Task: estimate the HISS + transition-state theory with a kT/h prefactor result for near-interface oxygen vacancy in a-HfO₂/a-InGaZn₄O₇ (6.7 Å into the amorphous InGaZn4O7 from interface 1, total charge +1, reaction: H in the O vacancy → the vacancy + H on a nearby anion) (remark: one path at one site in one model; the products have a lower arrangement; not checked against measurements).
Answer: log10 kr (s⁻¹, ZPE-corrected, T = 125 °C) 7.2 and log10 kr (s⁻¹, ZPE-corrected, T = 400 °C) 9.8